DFT results

HSE06 predicts that CuCo3MnZr (R3m) (remark: doubtful) has an energy of mixing ΔE_mix (reference states: ZrCo4Cu and ZrMn4Cu, both in space group F-43m) of -377.6 meV/atom.